Simulation summary

crystal & symmetry & case & theory & remark & result \\
\hline
MgCdSSe & Pmn21 & - & r2SCAN+D3(BJ) & - & volume 25.2 A^3/atom \\
rhombohedral PdPbF6 & R-3m, No. 166 & - & DFT-PBEsol & doubtful & hole effective mass (harmonic mean over directions) 2.380 m₀ \\
Mg6Ga5N & R-3c & neutral Ga-on-Mg antisite, 24-atom cell & DFT-r2SCAN & - & DOS near E_F (about ±0.4 eV) 0.270 states/eV per atom \\
MgAuIn & F-43m & (110) surface, 11.4 Å film & DFT-PBEsol & doubtful & DOS near E_F (about ±0.2 eV) 0.450 states/eV per atom \\